First-principles data

Crystal, Symmetry, Method, Remark, Formation energy from the elements [eV per atom], lab value
ordered Hf0.5Zr0.25Ti0.25N, P4mm, SevenNet-l3i5 (machine-learned potential), -, -1.74, -
pyrite copper disulphide, -, DFT (PBEsol), -, -0.20, -
Nb2VCN2, P-6m2, PBEsol+SOC, doubtful: it includes the strain energy of another functional's geometry, -0.95, -
ordered MgSi0.5Ge0.5O3, R3, DFT (PBEsol), -, -2.56, -
TiNbC2, P4/mmm, r2SCAN meta-GGA, -, -0.90, -
SnZnS2, P-4m2, SCAN, doubtful: it includes the strain energy of another functional's geometry, -0.45, -
calcium dicarbide-I, I4/mmm, PET-OMAD-S (machine-learned potential), -, 0.07, "formation enthalpy -14.1 kcal/mol, or -0.204 eV/atom (tetragonal)"
HfVNb2N4, P-6m2, DFT (PBEsol), -, -1.37, -
HfTiC, R3m, PET-OMAD-S (machine-learned potential), -, -0.68, -
CsCl-type osmium monosilicide, -, PET-OMAD-S (machine-learned potential), -, -0.41, "OsSi (P213): formation enthalpy -65.2 kJ/mol, or -0.338 eV/atom (298 K)"
TiPd2, I4/mmm, r2SCAN meta-GGA, -, -0.66, -
W2IrPt, Pmm2, r2SCAN meta-GGA, -, -0.28, -